Simulation summary

[r2SCAN] LiSr₃Tl (Cmcm, orthorhombic): mean atomic volume = 38.7 Å³ per atom
[r2SCAN] TaNbO₅ (Pnma, orthorhombic): mean atomic volume = 17.9 Å³ per atom
[r2SCANh] AlTa₂O₆ (Cmmm, orthorhombic): mean atomic volume = 10.7 Å³ per atom
[r2SCAN] Fe₅CoGa₂ (Pbam, orthorhombic): hyperbolic window width ΔE = 0.00 eV, CIE 1976 a,b chroma = 4, L* = 83, a* (redness/greenness) = 1, colour coordinate b* = 4, smallest principal plasma frequency ħω_p = 3.98 eV
[r2SCAN+rVV10] In₂AsP (P4̄m2, tetragonal): magnetic moment per atom = 0.00 μB per atom
[r2SCAN] LiTbSe₂ (R3̄m, rhombohedral): mean atomic volume = 23.3 Å³ per atom
[r2SCAN] BaIn₂Ge₂ (P3̄m1, trigonal): hyperbolic window width ΔE = 0.00 eV, CIE 1976 a,b chroma = 6, L* = 74.7, a* (redness/greenness) = 0.00, colour coordinate b* = -6, smallest principal plasma frequency ħω_p = 1.15 eV
[strained cells' stresses (r2SCAN+rVV10)] ottemannite Sn₂S₃ (Pnma, orthorhombic), temperature: 600, carriers: electrons, doping: 19: input longitudinal modulus for the AMSET calculation = 56 GPa
[r2SCAN+DMFT at 600 K with no U on the anions] InTi₃N₂ (P6₃/mmc, hexagonal): DMFT optical conductivity integrated up to 0.5 eV, normalized to the band-structure value = 101 %, DMFT luminous transmittance of a 10 nm thick metallic film = 26 %, α_sol (flat surface, DMFT) = 40.4 %, absorption coefficient at a wavelength of 5000 nm from dynamical mean-field theory = 24.7 per μm, reflectivity at 5000 nm (DMFT) = 83 %, PM-phase bandgap Eg in the DMFT calculation of optical spectra = 0.0 eV
[r2SCAN] CdAlBiTe (R3m): κ_lat along the highest-conductivity axis (T = 300 K, r²SCAN) = 7.04 W/(m·K)
[r2SCAN+rVV10] (321) anti-Th3P4-type Y₄Sb₃ surface: surface energy = 1.14 J/m²
[Boltzmann equation in r2SCAN, with Si's mass set to 72.6] BeCdSi2As4 (I-4), temperature: 300, mass of: Si, mass: 72.6: average lattice thermal conductivity at 300 K (BTE, r2SCAN) with the atomic mass of one element changed = 16.95 W/(m·K), r2SCAN Boltzmann-transport lattice thermal conductivity κl along the best-conducting direction at 300 K after mass substitution on one element = 18.04 W/(m·K), lattice thermal conductivity along the least conductive direction at 300 K (BTE, r2SCAN, one element's atomic mass modified) = 14.78 W/(m·K), κL,max/κL,min at 300 K (r²SCAN, BTE, mass of one element modified) = 1.22, mean phonon thermal conductivity of the isotopically pure crystal at 300 K from the Boltzmann transport equation in r2SCAN, with the mass of one element altered = 17.44 W/(m·K), average frequency-normalised phonon broadening at 300 K from Boltzmann transport in r2SCAN with a modified mass for one element = 0.49 %
[HSE06] LiTlPbO4 (Imma): mean atomic volume = 14.2 Å³ per atom
[HSE06] Ga₄GeS₄ (Pa3̄, cubic): calculated lowest direct bandgap = 2.97 eV
[r2SCAN] (102) L10 MnPt surface: surface energy = 2.07 J/m²
[r2SCAN] L12 Cu3Al (Pm-3m): r2SCAN electron-phonon resistivity at 300 K in the lowest-resistivity direction, including any SOC correction = 3.99 μΩ-cm
[the bands' velocities (r2SCAN, with PBEsol's spin-orbit correction)] HfZrSb (Pnma, orthorhombic): plasma energy ħω_p calculated with r2SCAN, including any SOC shift = 2.80 eV
[r2SCAN+rVV10] (110) defect chalcopyrite CdIn₂Te₄ surface: surface energy = 0.50 J/m²
[HSE06] TmCuMo2O8 (I-4) (remark: 4f levels left out): calculated E_gap = 1.98 eV
[r2SCAN] LaIrGa6 (P4/mmm): crystal density = 8.25 g/cc, energy relative to the most stable decomposition products = 3 meV/atom, cohesive energy per atom = 4.08 eV atom⁻¹, electronic DOS g(EF) = 0.34 per eV per atom
[Boltzmann equation in PET-MAD, on a structure that the potential relaxed and DFT didn't] Y₂Te₃ (Fddd, orthorhombic), temperature: 300: orientationally averaged κph at T = 300 K from the BTE with MLIP force constants = 2.33 W/(m·K), κL along the highest-κL direction (BTE, MLIP, 300 K) = 2.42 W/(m·K), Boltzmann-transport lattice thermal conductivity κl along the poorest-conducting direction at 300 K from a machine-learned force field = 2.22 W/(m·K), κL,max/κL,min at 300 K (MLIP, BTE) = 1.09, orientation-averaged phonon thermal conductivity at 300 K excluding phonon-isotope scattering (BTE with MLIP force constants) = 2.35 W/(m·K), mean frequency-normalised phonon linewidth at 300 K from MLIP-based Boltzmann transport = 1.13 %
[r2SCAN] β-Nb2N (P-31m): calculated E_gap = 0.00 eV [observed: Nb2N (phase not stated): band gap = 0 eV (a metal, no gap)]
[r2SCAN] Al2SnO4 (Ama2): rigidity modulus = 35 GPa, elastic modulus (E) = 90 GPa
[r2SCAN] KNdO₂ (R3̄m, rhombohedral): mean atomic volume = 17.8 Å³ per atom
[r2SCAN] Sc₈ZrN₆ (R3̄, rhombohedral): calculated E_gap = 0.00 eV
[r2SCAN, for the best-conducting or the mean polarisation] Tb₃Co₂Ge₃ (Cmcm, orthorhombic), wavelength: 633, thickness: 10 (remark: above a zero of ε1 at 0.53 eV that is too damped to count): lowest plasmon energy for the most conductive or the average polarisation = 15.79 eV
[Boltzmann equation in r2SCAN+rVV10] BaCuCl3 (Cmcm), temperature: 300: mean relative spectral width of the phonon modes at 300 K from Boltzmann transport theory at the r²SCAN level = 9.40 %
[r2SCAN] (100) BaSr₃Ti₄O₁₂ surface (I4mm, tetragonal): surface energy = 1.30 J/m²
[phonons at Γ and the response to a field (r2SCAN+rVV10)] CdZn₄Se₅ (I4̄m2, tetragonal): AMSET input static dielectric constant ε0 = 9.5, effective POP energy = 29 meV
[r2SCANh] CuHg₂BS₄ (I4̄2m, tetragonal) (remark: without LO-TO splitting): highest phonon wavenumber at q = 0 (without LO–TO splitting) = 580 cm^-1
[r2SCAN] (111) Heusler Ni₂MnSb surface: electron work function = 4.85 eV
[r2SCAN, from the Fermi surface] Ti3MoB4 (Pm): average Drude plasma frequency = 3.58 eV